Computed values

DFT (PBE) predicts that HfZr3W2N6 [P-3m1] has a calculated band gap of 0.0 eV. PBE+D3(BJ) predicts that lithium lanthanum tin oxide (LiLaSn2O6) [Pmm2] has a calculated band gap of 1.9 eV. HSE06@PBE gives Li6ZnO4 [P42/nmc] a calculated band gap of 5.3 eV. HSE03 gives yttrium aluminum indium nitride (YAl2InN4) [I-4m2] a calculated band gap of 2.1 eV.